Simulation summary

ordered Si$_{0.5}$Ge$_{0.5}$ (Imm2, #44), neutral silicon-on-germanium antisite (site 5 of 5), 30-atom simulation cell, Si-rich chemical potentials
functional: r2SCAN+rVV10
remark: doubtful: it includes the strain energy of another functional's geometry
energy of formation: 0.05 eV

ordered Zn$_{0.5}$Cd$_{0.5}$O(110) surface (P4/mmm, #123), 11.5 Å slab
functional: MACE-MPA-0 (machine-learned potential)
surface formation energy: 0.36 J/m²

N$_{3}$Ti$_{2}$Zr (P-3m1, #164), bismuth replacing zirconium, on 1 of 4 sublattice sites
functional: MACE-MPA-0 (machine-learned potential)
substitution energy E$_{sub}$: 7.54 eV

polar orthorhombic HfO$_{2}$(100) surface (Pca2$_{1}$, #29), 10.4 Å slab
functional: RPBE
electron affinity: 2.78 eV
experiment: HfO2 (phase not stated): electron affinity = 2.5 eV

TiCrSe2 (P-3m1), (10-10) surface, 6.4 Å film
functional: PBE
magnetic moment: 1.00 μ_B/atom

HfSeTe, bismuth replacing tellurium in a sheet, on 1 of 12 sublattice sites
functional: PBEsol
lattice parameter a: 3.770 angstrom
thickness t measured between outermost atomic centres: 3.584 angstrom
mean dopant-site bond length (CN = 3): 3.039 angstrom
per-atom area change ΔA/A$_{0}$: -1.341 %

InAlS3 (R-3)
functional: r2SCAN0
calculated maximum gap around the Fermi energy: 3.713 eV
calculated energy gap between occupied and unoccupied states: 3.713 eV

Al4Zr2C5 (R-3m), Sn substituting for Al (site 2 of 2), 25% Sn
functional: r2SCAN
lattice parameter a: 3.377 angstrom
unit-cell edge length c: 42.27 angstrom
mean dopant-site bond length (CN = 4): 2.195 angstrom
relative change in mean atomic volume: 5.325 %